DFT results

crystal; system; theory; remark; harmonic Gibbs free energy of adsorption at 10 Pa and 200 °C [eV]; harmonic Gibbs free energy of adsorption at 10 Pa and 300 °C [eV]; harmonic Gibbs free energy of adsorption at 10 Pa and 400 °C [eV]
C2H6 adsorbed on Al-terminated D023-ZrAl3(110); -; optB88-vdW//rev-vdW-DF2; the same calculation in rev-vdW-DF2 missed its lab check on binding energies; 0.67; 0.85; 1.02
Al(Me-amd)(CH₃)₂* on Al-terminated NiAl(100); Me-amd: N,N'-dimethylacetamidinate; optB88-vdW//rev-vdW-DF2; "the same calculation in rev-vdW-DF2 missed its lab check on binding energies; some starts fell apart, so it may be short-lived"; -1.42; -1.06; -0.70
cyclo[CH₂CHCHCH₂CHCHCHCH]* on Rh(100); -; rev-vdW-DF2; this method missed its lab check on binding energies; -2.33; -2.02; -1.73
Al(iPr-amd)(C2H5)2 adsorbed on Al/Cu-terminated θ-CuAl2(101); iPr-amd: N,N'-diisopropylacetamidinate; rev-vdW-DF2; this method missed its lab check on binding energies; 0.58; 0.92; 1.25
Al(acac)Cl2 adsorbed on Al-terminated Ni2Al3(10-11); acac: acetylacetonate; rev-vdW-DF2; this method missed its lab check on binding energies; -1.34; -1.03; -0.71